Calculated properties

formula & symmetry & case & theory & remark & E$_{form}$ [eV] \\
\hline
Au$_{2}$Cu$_{2}$Sn & I4mm & neutral Sn antisite on the Au site (10-fold site), pure-element reservoirs, 25-atom supercell & HSE06 & doubtful: it includes the strain energy of another functional's geometry & 0.41 \\
SrCo$_{6}$S$_{8}$ & R$\bar{3}$ & neutral S monovacancy (4-fold site), pure-element reservoirs, 30-atom supercell & PBEsol & - & 2.35 \\